Calculated properties

Crystal; Symmetry; System; Theory; Remark; WF [eV]
Hf2Ta2NbC5; I4/mmm; (001) surface, 11.2 Å film; optB88-vdW; doubtful; 3.87